{"formula": "amorphous-phase InGaZnO4", "case": "Zn atom (bonded to 5 O; to 4 O without the defect; 2.75 Å from the defect) at interstitial H (charge -1; as a hydroxyl; nearest metals Ga at 2.2 Å, Ga at 2.5 Å, Ga at 2.7 Å, Zn at 2.8 Å and In at 3.0 Å)", "xc": "LAK on r2SCAN geometries", "remark": "such values missed their lab check; a learned potential made the glass; metals trap two of the electrons, and in HSE06 such forms are almost never as stable as charge +1; includes a lasting rearrangement of the glass", "⁶⁷Zn NMR quadrupolar coupling parameter C_Q [MHz]": -15.2}